Compound & Space group & System & Method & Remark & ΔE_f [eV] \\
\hline
CaPtGa & P-6m2, hexagonal & neutral gallium antisite on the calcium site, 36-atom cell, μ_i = μ_i(pure element) & r²SCAN & - & 1.8 \\
V2FeGa & Ama2, orthorhombic & neutral vacant vanadium site (site 2 of 2), 32-atom cell, μ_i = μ_i(pure element) & GGA-PBEsol & - & 2.8 \\
In2AlAsSb2 & I-4m2, tetragonal & neutral indium interstitial, 30-atom cell, μ_i = μ_i(pure element) & HSE & doubtful: it includes the strain energy of another functional's geometry & 2.5 \\
YNiZn11 & P-1, triclinic & neutral nickel antisite on the zinc site (next to 10 Zn), 26-atom cell, μ_i = μ_i(pure element) & OFR2 & doubtful: it includes the strain energy of another functional's geometry & -0.4 \\
Pb4SSeTe2 & P2/m, monoclinic & neutral selenium antisite on the sulfur site, 32-atom cell, μ_i = μ_i(pure element) & r²SCAN & - & -0.1 \\
La6BiAs3Te2 & P-1 & neutral Te-on-As antisite (site 2 of 2), 36-atom cell, from the pure elements & TM & doubtful: it includes the strain energy of another functional's geometry & -0.1 \\
AgInGeSe4 & I-4, tetragonal & neutral vacant silver site, 35-atom cell, μ_i = μ_i(pure element) & DFT-LDA & doubtful: it includes the strain energy of another functional's geometry & 1.3 \\
HfPd2Si2 & I4/mmm, tetragonal & neutral silicon antisite on the palladium site, 25-atom cell, μ_i = μ_i(pure element) & PET-OMAD-S (machine-learned potential) & - & 1.6 \\
Ti2Sn3S6Se4 & P3m1, trigonal & neutral vacant sulfur site (site 2 of 6), 45-atom cell, μ_i = μ_i(pure element) & r2SCAN+D3(BJ) & - & 2.2 \\
TiNbW2N4 & Amm2, orthorhombic & neutral nitrogen interstitial, 24-atom cell, μ_i = μ_i(pure element) & GGA-PBEsol & - & 4.0 \\
TiMn2S6 & - & neutral vacant manganese site in a sheet, 27-atom cell, μ_i = μ_i(pure element) & r²SCAN & - & 4.6 \\
Nb14WPt & Cmmm, orthorhombic & neutral vacant niobium site (site 2 of 6), 32-atom cell, μ_i = μ_i(pure element) & r²SCAN & - & 3.0 \\
TiCrAl6 & P4/mmm, tetragonal & neutral aluminum antisite on the titanium site, 32-atom cell, μ_i = μ_i(pure element) & r²SCAN & doubtful: it includes the strain energy of another functional's geometry & 2.7 \\
CoPdNi14 & Amm2, orthorhombic & neutral vacant nickel site (site 4 of 7), 48-atom cell, μ_i = μ_i(pure element) & GGA-PBEsol & - & 1.5 \\
YPdAuIn & F-43m, cubic & neutral gold antisite on the palladium site, 32-atom cell, μ_i = μ_i(pure element) & HSE & doubtful: it includes the strain energy of another functional's geometry & 0.5 \\
ordered Cd0.75Zn0.25S & Amm2, orthorhombic & neutral zinc interstitial, 32-atom cell, μ_i = μ_i(pure element) & PET-MAD-S 1.6 (machine-learned potential) & - & 2.4 \\
SrSnP2O8 & P-3 & neutral O vacancy (2-fold site), 36-atom cell, from the pure elements & optB86b-vdW & doubtful: it includes the strain energy of another functional's geometry & 3.9 \\
CaC4O4 & I4_1/amd, tetragonal & neutral vacant carbon site (2-fold site), 36-atom cell, μ_i = μ_i(pure element) & HSE & - & 1.5 \\
ordered AlP0.6Sb0.4 & Imm2, orthorhombic & neutral antimony interstitial, 50-atom cell, μ_i = μ_i(pure element) & MACE-MPA-0 (machine-learned potential) & - & 3.0 \\
FePt9Ga2 & P4/mmm, tetragonal & neutral gallium antisite on the platinum site (site 3 of 4), 48-atom cell, μ_i = μ_i(pure element) & r²SCAN & not the ground state & -0.8 \\
V2AuS4 & Imm2, orthorhombic & neutral vacant sulfur site (4-fold site), 35-atom cell, μ_i = μ_i(pure element) & GGA-PBEsol & - & 2.5 \\
Nb12InAl3 & Pmmm & neutral Nb vacancy (site 4 of 5), 32-atom cell, from the pure elements & GGA-PBEsol & - & 2.1 \\
NaLiSn2Br6 & R3, rhombohedral & neutral sodium antisite on the tin site (site 1 of 2), 30-atom cell, μ_i = μ_i(pure element) & DFT-LDA & doubtful: it includes the strain energy of another functional's geometry & -0.9 \\
Y4PtAl3 & Pmm2 & neutral Pt vacancy, 32-atom cell, from the pure elements & SevenNet-0 (machine-learned potential) & - & 3.0 \\
Sr2HfPtO6 & C2/m, monoclinic & neutral platinum interstitial, 30-atom cell, μ_i = μ_i(pure element) & MACE-MPA-0 (machine-learned potential) & - & 4.6 \\
WTi7Si5Ge3 & Pm, monoclinic & neutral vacant titanium site (site 3 of 7), 32-atom cell, μ_i = μ_i(pure element) & GGA-PBEsol & - & 2.1 \\
ordered Sc0.625Al0.375N & P4mm, tetragonal & neutral aluminum antisite on the scandium site (site 1 of 4), 32-atom cell, μ_i = μ_i(pure element) & MS-B86bl & doubtful: it includes the strain energy of another functional's geometry & 1.8 \\
HfRu2FeC & P4/mmm, tetragonal & neutral vacant iron site, 30-atom cell, μ_i = μ_i(pure element) & HSE & doubtful: it includes the strain energy of another functional's geometry & -4.3 \\
Y8ZnTe4Se3 & R-3m, rhombohedral & neutral vacant tellurium site (site 1 of 2), 32-atom cell, μ_i = μ_i(pure element) & GGA-PBEsol & - & 3.9 \\
ordered CdS0.375Se0.625 & P3m1, trigonal & neutral vacant selenium site (site 1 of 5), 48-atom cell, μ_i = μ_i(pure element) & PET-OMAD-S+D3(BJ) (machine-learned potential) & - & 2.4 \\
LiCO2 & P21/c & neutral C vacancy, 32-atom cell, from the pure elements & MS-B86bl & doubtful: it includes the strain energy of another functional's geometry & 3.3 \\
YNbO4 & P2/c, monoclinic & neutral oxygen interstitial, 24-atom cell, μ_i = μ_i(pure element) & r²SCAN & - & 1.4 \\